According to r²SCAN, MgTiAgTl(110) (F$\bar{4}$3m) (film 4.8 angstroms in thickness) has a DOS(E$_F$) of 0.653 states/eV per atom.
At the WC level, TaS$_2$ (R$\bar{3}$m) shows a DOS(E$_F$) of 0.472 states/eV per atom and an avg. Fermi velocity v$_F$ of 6.242 10⁵ m/s.
According to r2SCAN+D3(BJ)-ATM, an ultrathin sheet of SnCuO$_2$ (P4mm) (2-layer slab) has a DOS(E$_F$) of 0.209 states/eV per atom.